{"compound": "(101) face of alpha-cristobalite SiO2 carrying 4.9 hydroxyls per square nanometre as single silanols", "system": "surface O atom (bonded to Si, and to Hf of the adsorbate; 0.4 Å below the adsorbate-free surface's top heavy atom) beside the adsorbed product of the step O-Hf(C5H5)(NMe2)2* + H2O → O-Hf(NMe2)2(OH)* + CpH (earlier: HfCp(NMe2)3 binds at O-H and loses NMe2 as HNMe2), adsorbed at an areal density of 0.61/nm²", "method": "r2SCAN on r2SCAN+rVV10 geometries", "remark": "the product may have lower forms", "ground-state QTAIM charge of O [e]": -1.46, "O Bader charge (core-hole state, incl. hole charge) [e]": -0.83}